DFT results

Calculations on La/F co-substituted anatase TiO2 with 2 La on the Ti sublattice and 2 F on the O sublattice per 8 f.u. (lowest-energy arrangement identified, zero stress, space group P-1) with r2SCAN+rVV10 (remark: not checked against measurements; the anatase cell is partly reconstructed) yield a length of the shortest cell axis of 3.741 Å, a length of the intermediate cell axis of 3.779 Å, a largest of the lattice constants a, b and c of 11.052 Å, a volume per formula unit of 38.65 Å³ and a maximum atomic displacement from ideal positions of 1.14 Å.
With r2SCAN+rVV10, we obtain for nitrogen-doped TiO2 (anatase) with oxygen vacancies (O sites per 8 f.u.: 2 substituted, 1 empty) (lowest-energy arrangement identified, zero stress, space group C2/m) (remark: not checked against measurements) a length of the shortest cell axis of 3.718 Å, a length of the intermediate cell axis of 3.880 Å, a largest of the lattice constants a, b and c of 9.866 Å, a volume per formula unit of 35.55 Å³ and a maximum atomic displacement from ideal positions of 1.21 Å.